Calculated properties

Task: estimate the PBEsol result for Eu2H3Br (P-3m1).
Answer: cell parameter a 3.965 Å, unit cell dimension c 6.881 Å, calculated density 6.858 g/cm^3 and avg. NN distance rNN 2.477 Å

Task: estimate the r2SCAN result for AlAs2Ga3P2 (Cm, No. 8) (at 1 GPa).
Answer: cell parameter a 12.99 Å, length of lattice vector b 3.918 Å, unit cell dimension c 6.781 Å, calculated density 4.375 g/cm^3, avg. NN distance rNN 2.377 Å and minimum first-shell distance around Al 2.380 Å

Q: What does r2SCAN give for P2ScZr (R-3m, No. 166)?
A: The cell parameter a is 3.741 Å, the unit cell dimension c is 18.42 Å, the calculated density is 4.420 g/cm^3, the avg. NN distance rNN is 2.649 Å, the minimum first-shell distance around P is 2.647 Å and the maximum first-shell P–neighbour separation r_max is 2.653 Å.

Task: estimate the PBEsol result for C15 PuNi2 (Fd-3m) (remark: doubtful).
Answer: cell parameter a 6.986 Å, calculated density 14.08 g/cm^3 and avg. NN distance rNN 2.612 Å
In the lab, PuNi2 (Fd-3m) shows a = 7.15 Å (MgCu2 type) and a density of 13.1 g/cm³ (Cu2Mg type, X-ray).